First-principles data

We ran rVV10 on rhombohedral ordered Mg0.5Hg0.5Te(11-20) [R3m, no. 160] (9.2 Å film) and found that its ionization potential (IP) is 5.40 eV. When cubic NaBiSe2(001) [Fd-3m, no. 227] (6.0 Å film) is calculated with HSE06@PBE, the ionization potential (IP) is 5.34 eV. When the (11-20) surface of Li2ClBr [P3m1] (16.0 Å film) is calculated with HSE06 hybrid DFT, the ionization potential (IP) is 8.06 eV. When Bi at the Pb position in a sheet of PbFI (under +1.5% of biaxial strain in its plane, 1 in 8) is calculated with r2SCAN meta-GGA (remark: doubtful), the ionization potential (IP) is 5.58 eV. When an atomically thin sheet of In2Ga2TeSe3 is calculated with DFT-LDA (remark: doubtful), the ionization potential (IP) is 5.79 eV. In experiments on the (110) surface of AlSb (F-43m), the ionisation energy is 5.15 eV (single crystal, (110) face, photoelectric threshold). We ran PBEsol+D3 on cubic AlSb(110) [F-43m, no. 216] (8.7 Å film) and found that its ionization potential (IP) is 4.88 eV. We ran DFT-LDA on orthorhombic TiPdSi2(010) [Pmc2_1, no. 26] (4.8 Å film) and found that its ionization potential (IP) is 4.78 eV. We ran r2SCAN+D3(BJ) on an atomically thin sheet of monoclinic ordered Hf0.75Zr0.25Se2 [C2/m, no. 12] (1 layer) and found that its ionization potential (IP) is 5.92 eV.